r2SCAN+rVV10 shifted to the HSE06 gap gives C3H4N4Na2O7 in C2/c an optical absorption edge at 1 μm⁻¹ (direct transitions only) of 2.82 eV, a computed absorption edge offset above Eg of 0.02 eV, an optical absorption edge at 10 μm⁻¹ (direct transitions only) of 2.82 eV, a direct absorption coefficient at 589 nm of 0.00 per μm and an ideal solar cell efficiency for a 0.5 μm thick absorber with direct absorption only of 6.4 %.